Simulation summary

Crystal & Symmetry & Theory & Result \\
\hline
La6Ru3Au & P2_1/m & r2SCAN & average volume per atom 29 Å3/atom \\
CaGeP2 & I-42d & r2SCAN & magnitude of the Ge quadrupole coupling constant 26.8 MHz; highest zero-field quadrupole resonance frequency of the Ge nuclei 4.46 MHz; principal EFG component Vzz at the P site 7.16 ×10²¹ V/m²; (Vxx − Vyy)/Vzz at the P site 0.90 \\